Ca2CuZn (space group Amm2); r2SCAN meta-GGA; Cu–Zn nearest-neighbor distance 2.48 Å; Ca–Cu nearest-neighbor distance 3.06 Å; Ca–Zn nearest-neighbor distance 3.07 Å